Crystal	Symmetry	System	Theory	Remark	Result
Ti$_2$Rh$_4$Ni$_2$B	I4/mmm	ε_[110] = +2%, uniaxial	HSE06	-	calculated band gap 0.00 eV
La$_2$Au$_4$Zn$_2$AlGa	C222	-	MACE-MPA-0 (machine-learned potential)	-	volume 21.4 A^3/atom
RuNiF$_6$	R$\bar{3}$	in the FeNiF$_6$ lattice	MS-PBEl	-	magnetization M 0.50 μB per atom
Ca$_6$AlFeO$_2$	Fm$\bar{3}$m	-	r2SCAN	-	maximum local spin moment 2.887 μB
NbMoWSSe$_5$	Cm	-	r²SCAN+D3(BJ)	-	length of lattice vector a 17.38 Å; b lattice parameter 3.341 Å; c-axis length 6.621 Å; density ρ 7.212 g/cc; average nearest-neighbour interatomic distance 2.495 Å; β angle of the conventional unit cell 106.8 °
PbSnTe$_2$	Amm2	-	r²SCAN+SOC	-	density of states N(E) averaged over approximately E$_F$ ± 0.2 eV 0.026 states/eV per atom
Y$_2$TiPd$_6$	P6/mmm	-	LDA	doubtful	density of states N(E) averaged over approximately E$_F$ ± 0.2 eV 0.904 states/eV per atom; maximum local spin moment 0.000 μB
C$_3$H$_5$AuClN	P2$_1$/m	-	PBEsol	doubtful: it includes the strain energy of another functional's geometry	formation energy from the elements -0.10 eV atom⁻¹